compound, space group, system, method, result
AsI3, -, sheet, HSE06@PBE, electron affinity (EA) 3.57 eV
rhombohedral MgPbSe2, No. 166, external pressure of 1 GPa, HSE06@PBE, computed min. direct gap 1.437 eV
monoclinic Bi3N8V3, No. 6, uniaxial strain ∥ [100]: +1.2%, PBE, average volume per atom 17.6 Å³/atom
tetragonal P2PdZr, No. 129, -, PBE, min. optical phonon freq. at Γ (imag. as negative) -88.74 1/cm